Formula  Symmetry  System  Functional  Remark  Result
amorphous SiO2 with a surface OH density of 4.1 nm⁻²  -  Sb atom (in C2H5OSb; bonded to O, and to 2 O of the surface) of the adsorbed product of the step O-H* + O-Sb(OEt)2* → (O)2Sb(OEt)* + EtOH (earlier: Sb(OEt)3 binds at O-H and loses OEt as EtOH), coverage = 0.69/nm2  r²SCAN on r²SCAN+rVV10 geometries  one small patch, and a learned potential made the glass; the surface is metastable, as it has a lower form; the product may have lower forms  Sb Bader charge (ground state) 1.99 e
antimony interstitial in amorphous AlN  -  charge state +3, ground-state site in each structural model, averaged over models  r2SCAN meta-GGA  a learned potential made the glass  net Bader charge of Sb 1.39 e; total magnetic moment 0.0 Bohr magnetons
diamond-cubic Ge  -  substitutional phosphorus dopant complexed with a substitutional antimony dopant (P(Ge)–Sb(Ge)), at the measured lattice, charge 0, atom: Sb with 3 Ge at 2.62 to 2.63 Å, part of the defect  r2SCAN meta-GGA  -  net Bader charge on Sb in the ground state 0.05 e
AlSb (aluminum antimonide)  No. 216  -  r2SCAN meta-GGA  -  net Bader charge of Sb on the site with 4 Al nearest neighbors -1.74 e; net Bader charge of Al on the site with 4 Sb nearest neighbors 1.74 e
substitutional antimony on an ruthenium site in a-Ru37Ta37N26  -  sample mean, one value per site  r2SCAN meta-GGA  a learned potential made the glass  net Bader charge of Sb -0.21 e; Sb Bader volume 19.1 Å3; Sb magnetic moment 0 Bohr magnetons; nearest-neighbor distance of Sb 2.61 Å
Al-Sc compound Al3Sc  No. 221  vacancy-assisted antimony migration, substitutional on the Al site, paired with V_Al  r2SCAN meta-GGA  -  Bader charge of Sb in the lowest-energy configuration -1.51 e; local magnetic moment on Sb in the most stable configuration 0 Bohr magnetons; relaxation volume Ω_rel of the lowest-energy state 5.8 Å3; nearest antimony-scandium separation in the lowest-energy state 2.86 Å; nearest antimony-aluminum separation in the lowest-energy state 2.92 Å
ZrN (zirconium nitride)  No. 225  vacancy-assisted antimony migration, substitutional on the Zr site, paired with V_Zr  r2SCAN meta-GGA  -  Bader atomic charge of antimony in the transition-state configuration 0.66 e; Sb magnetic moment at the saddle point 0 Bohr magnetons; V_rel (saddle point) 12.8 Å3; nearest antimony-nitrogen distance at the transition state 2.19 Å; nearest antimony-zirconium distance at the transition state 2.74 Å
an extra Sb atom in amorphous Ta4N  -  relaxed from the largest voids, mean over sites  r2SCAN meta-GGA  a learned potential made the glass  QTAIM charge of Sb at the equilibrium position -1.08 e; Bader atomic volume of Sb in the relaxed resting position 22.2 Å3; atomic magnetic moment of Sb at a local energy minimum 0 Bohr magnetons; shortest Sb–X distance (X = any atom), relaxed geometry 2.68 Å
Nb2N (niobium nitride)  No. 162  vacancy-assisted antimony migration, substitutional on the Nb site, paired with V_Nb  r2SCAN meta-GGA  -  Bader atomic charge of antimony in the transition-state configuration -0.09 e; Sb magnetic moment at the saddle point 0 Bohr magnetons; V_rel (saddle point) 3.1 Å3; nearest antimony-nitrogen distance at the transition state 2.30 Å; nearest antimony-niobium distance at the transition state 2.84 Å
zinc-blende GaSb  No. 216  antimony antisite on the gallium site (Sb(Ga)), charge 0, atom: Sb with 4 Sb at 2.90 to 2.93 Å, part of the defect  r2SCAN meta-GGA  -  net Bader charge on Sb in the ground state 0.17 e; Sb Bader charge variation ΔQ with respect to the perfect lattice 0.48 e